First-principles data

When polar orthorhombic (Pca21) HfO2 with Co on 9.38% of the cation sites and compensating vacancies on 4.69% of the O sites (stress-free, one quasi-random Hf29Co3O61 cell, single domain, axis 1 the long one and 3 along the polarization as counted from fluorite) is calculated with r²SCAN+rVV10, the clamped-ion piezoelectric constant e33 is 0.52 C/m², the internal-strain part of the piezoelectric constant e33 is -1.50 C/m² and the clamped-ion elastic constant C33 is 439 GPa.

When the reaction O-H* + HBpin → O-B(pin)* + H2 (HBpin = pinacolborane) on a-SiO₂ with a surface OH coverage of 4.1 per nm² (1.45 nm² cell) is calculated with ωB97M-V//r²SCAN+rVV10 (remark: not checked against measurements; one patch of a glass that a learned potential made; the slab has a lower form), the reaction energy (from the separated reactants to the adsorbed products) is -0.99 eV, the reaction energy (from the separated reactants to the separated products) is -0.91 eV and the desorption energy of the gaseous product is 0.08 eV.

We ran r²SCAN+rVV10 on OH adsorbed on the clean NiAl(110) surface (coverage 1.08 per nm², intact) (remark: a lower site may have been missed) and found that its shortest bond from adsorbate O to surface Ni is 2.19 Å, its shortest bond from adsorbate O to surface Al is 1.94 Å and its largest change in O-H bond length on adsorption is -0.007 Å.

We ran harmonic transition-state theory on optB88-vdW//rev-vdW-DF2 on the reaction NH3* + O* → NH2* + OH* on Ru/Si-terminated CsCl-type RuSi(110) (remark: the same calculation in rev-vdW-DF2 missed its lab check on barriers) and found that its log10 of the forward rate constant in s⁻¹ (200 °C, per site at unit coverages) is 4.9, its log10 of the forward rate constant in s⁻¹ (300 °C, per site at unit coverages) is 6.1, its log10 of the forward rate constant in s⁻¹ (400 °C, per site at unit coverages) is 6.9 and its log10 of the backward rate constant in s⁻¹ (300 °C, per site at unit coverages) is 9.1.

When Pca2₁ HfO₂ (clamped to the polar phase's (001) plane at +1% biaxial strain, in its own lowest orientation) is calculated with HSE06 on r²SCAN+rVV10 geometries (remark: not checked against measurements), the calculated band gap is 6.13 eV.

We ran LDA on polar Pca2₁ ZrO₂ containing Sr on 3.12% of cation sites together with compensating O-site vacancies on 1.56% of O sites ((111) film at +2% biaxial strain, one quasi-random Zr31SrO63 cell, uniform polarization reversal with oxygen crossing the cation planes, through Pbcm) (remark: the same calculation in r2SCAN+rVV10 missed its lab check; real films switch at far lower fields) and found that its intrinsic coercive field from the path's steepest slope (forward) is 17.9 MV/cm and its intrinsic coercive field from the path's steepest slope (backward) is 15.8 MV/cm.

When dual cation-doped m-Hf₀.₅Zr₀.₅O₂ (P21/c) with Gd on 3.12% and Ga on 3.12% of cation sites and charge-compensating vacancies on 1.56% of O sites (stress-free, one quasi-random Hf15Zr15GdGaO63 cell) is calculated with r²SCAN+rVV10, the monoclinic angle is 99.2 degrees and the volume per cation site is 34.76 Å³.

We ran r²SCAN+rVV10 on polar Pca2₁ ZrO₂ containing Ni on 6.25% of cation sites together with compensating O-site vacancies on 3.12% of O sites (stress-free, one quasi-random Zr30Ni2O62 cell) and found that its volume per cation site is 33.80 Å³, its mean polar displacement of the anions from their fluorite sites is 0.231 Å and its net spin moment of the cell (from a start with parallel spins) is 4 μB.

When the reaction [C4H4N]* + Ru(tmm)(CO)3 → [C4H4N]Ru(tmm)(CO)2* + CO (Ru(tmm)(CO)3 = tricarbonyl(trimethylenemethane)ruthenium) at a full inhibitor layer of pyrrole (bound by pyrrole → C4H4N* + ½ H2; 3.9 per nm²) on bare (100) face of TiN (1.78 nm² cell, gas at 10 Pa) is calculated with transition-state theory on optB88-vdW//r²SCAN+rVV10 (remark: not checked against measurements; a higher saddle may lie on the way; from a constrained structure, not a true saddle; other bonds change too; with estimated vibrations), the log10 of the reverse rate constant in s⁻¹ (250 °C) is 3.2.

We ran r2SCAN on the (B_Ga–Vac_Ga) defect complex in GaAs (charge -3, Cs symmetry, local vibrational mode: the highest of 3) and found that its share of the mode's kinetic energy (on the defect's B) is 0.94, its share of the mode's kinetic energy (on an As 2.14 Å from the defect's B) is 0.04 and its angle of the motion from a ⟨110⟩ direction (for the defect's B) is 7 degrees.

When the band of the antisymmetric C-H stretch of CH3 bonded to Ge (2 modes per cell) at the reacting site after the step SiH3CH3(g) → SiH3* + CH3* (at the two atoms of one dimer (bare Ge and bare Ge)) on otherwise H-covered Si(001)-2×1 (2.4 nm² cell) is calculated with rev-vdW-DF2 (remark: the product may have lower forms), the mean length of the stretching bonds is 1.100 Å.

We ran ωB97M-V//ωB97X-D3(BJ) on gaseous YCl3(AsH3) (name: (arsine)trichloroyttrium) (remark: an electronic state is unsure) and found that its Cl 3p share of the orbital emptied by vertical ionization is 77 %, its As 4p share of the orbital emptied by vertical ionization is 13 % and its root-mean-square radius of the orbital emptied by vertical ionization is 2.7 Å.